formula & space group & case & theory & computed band gap E_g [eV] \\
\hline
vacancy-ordered double perovskite rubidium hexabromostannate & - & under biaxial strain of -1.5% in the (001) plane & HSE06@PBE & 2.19 \\
InLiNa2F6 & Fm-3m & - & DFT (LDA) & 4.80 \\